According to B3LYP-D4/C-PCM with no outer waters, C₂H₃O₂⁻ dissolved in water (singlet; ligand, in any protonation state: acetate) has a zero-point energy of 126.5 kJ/mol. According to transition-state theory on optB88-vdW//r²SCAN+rVV10, butylsilane adsorbed on methylated amorphous SiO2 (a model of SiOCH), with 2.8 Si-CH3 and 1.4 OH per nm² (1.45 nm² cell, gas at 10 Pa) (remark: not checked against measurements; one patch of a glass that a learned potential made; the slab may have a lower form) has a log10 of the equilibrium fractional coverage by the intact molecule, ignoring reactions (250 °C) of -6.0. According to HSE06 (partly with r²SCAN force constants) + T-matrix and Boltzmann transport, silicon replacing gallium in wurtzite GaN (P6₃mc) (1×10²⁰ cm⁻³ of defects in the +1 charge state, neglecting phonon-carrier scattering) (remark: the same calculation in r2SCAN missed its lab check on dopants that give free carriers; the defect's scattering is probably a little low) has a mean phonon-defect scattering rate (1 THz) of 0.024 ns⁻¹, a mean phonon-defect scattering rate (1.5 THz) of 0.12 ns⁻¹, a mean phonon-defect scattering rate (2 THz) of 0.40 ns⁻¹, a mean phonon-defect scattering rate (3 THz) of 2.1 ns⁻¹, a mean phonon-defect scattering rate (4 THz) of 7.5 ns⁻¹ and a mean phonon-defect scattering rate (6 THz) of 47 ns⁻¹. At the HSE06 hybrid DFT level, the complex formed by a missing oxygen atom and fluorine replacing oxygen in baddeleyite-type HfO₂ (at O sites with 4 Hf neighbors (average 2.20 Å) and 3 Hf neighbors (average 2.08 Å), spin moment 0 μB in the -1 charge state and 1 μB in the -2 charge state) (remark: a lower electronic state was found; from an extrapolated curve; such values missed their lab check) shows a relaxation energy (charge -2, from the geometry of charge -1) of 0.66 eV and a Huang Rhys factor (charge -2, from the geometry of charge -1) of 18.